| Compound | Symmetry | Functional | Result |
|---|---|---|---|
| Y4InTe3 | Cmmm | r2SCAN+rVV10 | width of the hyperbolic range of photon energy 0.00 eV; chroma C* 6; lightness L* 65; redness a* 1; yellowness b* 6; least plasma energy over polarisations 3.27 eV |
| PbGeSe2 | Pm | r2SCAN+rVV10 | shear modulus 13 GPa; Young's modulus 34 GPa |